Simulation summary

## La5IrGe2N [Cmc21]
r2SCAN meta-GGA results
La 5d partial density of states at the Fermi level per eV per La atom: 0.63
La 4f partial density of states at the Fermi level per eV per La atom: 0.080
Ir 5d partial density of states at the Fermi level per eV per Ir atom: 0.25
Ge 4s partial density of states at the Fermi level per eV per Ge atom: 0.014
Ge 4p partial density of states at the Fermi level per eV per Ge atom: 0.29
N 2p partial density of states at the Fermi level per eV per N atom: 0.069

## orthorhombic SnAuPdRh [#47]
r2SCAN meta-GGA results
Rh 4d partial density of states at the Fermi level per eV per Rh atom: 0.66
Pd 4d partial density of states at the Fermi level per eV per Pd atom: 0.20
Au 5d partial density of states at the Fermi level per eV per Au atom: 0.11
Sn 5s partial density of states at the Fermi level per eV per Sn atom: 0.040
Sn 5p partial density of states at the Fermi level per eV per Sn atom: 0.088

## orthorhombic PtMg2 [#62]
r2SCAN meta-GGA results
Pt 5d partial density of states at the Fermi level per eV per Pt atom: 0.13

## tetragonal Co2BaGeP [#107]
r2SCAN meta-GGA results
Ba 5d partial density of states at the Fermi level per eV per Ba atom: 0.33
Co 3d partial density of states at the Fermi level per eV per Co atom: 0.53
Ge 4s partial density of states at the Fermi level per eV per Ge atom: 0.026
Ge 4p partial density of states at the Fermi level per eV per Ge atom: 0.26
P 3p partial density of states at the Fermi level per eV per P atom: 0.22

## Y2ScTe [Amm2]
r2SCAN+rVV10 results
Y 4d partial density of states at the Fermi level per eV per Y atom: 0.48
Sc 3d partial density of states at the Fermi level per eV per Sc atom: 0.52
Te 5s partial density of states at the Fermi level per eV per Te atom: 0.004
Te 5p partial density of states at the Fermi level per eV per Te atom: 0.023

## HfNiAl2 [Cmcm]
r2SCAN meta-GGA results
Hf 5d partial density of states at the Fermi level per eV per Hf atom: 0.65
Ni 3d partial density of states at the Fermi level per eV per Ni atom: 0.27
Al 3p partial density of states at the Fermi level per eV per Al atom: 0.16

## PdCu4Ga [P-3m1]
r2SCAN meta-GGA results
Pd 4d partial density of states at the Fermi level per eV per Pd atom: 0.26
Cu 3d partial density of states at the Fermi level per eV per Cu atom: 0.12
Ga 4s partial density of states at the Fermi level per eV per Ga atom: 0.084
Ga 4p partial density of states at the Fermi level per eV per Ga atom: 0.50

## orthorhombic W3BaO9 [#51]
r2SCAN+U results
Ba 5d partial density of states at the Fermi level per eV per Ba atom: 0.007
W 5d partial density of states at the Fermi level per eV per W atom: 0.34
O 2p partial density of states at the Fermi level per eV per O atom: 0.022

## tetragonal Zn5AuCu4 [#123]
r2SCAN meta-GGA results
Cu 3d partial density of states at the Fermi level per eV per Cu atom: 0.067
Au 5d partial density of states at the Fermi level per eV per Au atom: 0.061
Zn 3d partial density of states at the Fermi level per eV per Zn atom: 0.006

## tetragonal Pd14CrSc [#123]
r2SCAN meta-GGA results
Sc 3d partial density of states at the Fermi level per eV per Sc atom: 0.14
Cr 3d partial density of states at the Fermi level per eV per Cr atom: 1.88
Pd 4d partial density of states at the Fermi level per eV per Pd atom: 1.17

## cubic AlTi3O [#221]
r2SCAN meta-GGA results
Ti 3d partial density of states at the Fermi level per eV per Ti atom: 1.47
Al 3p partial density of states at the Fermi level per eV per Al atom: 0.13
O 2p partial density of states at the Fermi level per eV per O atom: 0.096

## orthorhombic Ga3In2 [#43]
r2SCAN meta-GGA results
In 5s partial density of states at the Fermi level per eV per In atom: 0.11
In 5p partial density of states at the Fermi level per eV per In atom: 0.25
Ga 4s partial density of states at the Fermi level per eV per Ga atom: 0.089
Ga 4p partial density of states at the Fermi level per eV per Ga atom: 0.28

## trigonal Zn2Ag2Ba3Sb4 [#164]
r2SCAN+rVV10 results
Ba 5d partial density of states at the Fermi level per eV per Ba atom: 0.022
Ag 4d partial density of states at the Fermi level per eV per Ag atom: 0.023
Zn 3d partial density of states at the Fermi level per eV per Zn atom: 0.001
Sb 5s partial density of states at the Fermi level per eV per Sb atom: 0.002
Sb 5p partial density of states at the Fermi level per eV per Sb atom: 0.080

## hexagonal Ga4Cu2Ba3 [#187]
r2SCAN meta-GGA results
Ba 5d partial density of states at the Fermi level per eV per Ba atom: 0.64
Cu 3d partial density of states at the Fermi level per eV per Cu atom: 0.087
Ga 4s partial density of states at the Fermi level per eV per Ga atom: 0.015
Ga 4p partial density of states at the Fermi level per eV per Ga atom: 0.60

## orthorhombic FePt2Ge [#69]
r2SCAN meta-GGA results
Pt 5d partial density of states at the Fermi level per eV per Pt atom: 0.20
Fe 3d partial density of states at the Fermi level per eV per Fe atom: 0.53
Ge 4s partial density of states at the Fermi level per eV per Ge atom: 0.033
Ge 4p partial density of states at the Fermi level per eV per Ge atom: 0.16

## tetragonal CuCaSi [#109]
r2SCAN meta-GGA results
Ca 3d partial density of states at the Fermi level per eV per Ca atom: 0.23
Cu 3d partial density of states at the Fermi level per eV per Cu atom: 0.12
Si 3p partial density of states at the Fermi level per eV per Si atom: 0.57